Computed values

[rev-vdW-DF2] Si3H8 on Si-terminated NbSi2(10-12) (remark: this method missed its lab check; some starts fell apart, so it may be short-lived): adsorption energy (negative if bound) = -1.53 eV, formation energy (against SiH4(g) and H2(g)) = -1.37 eV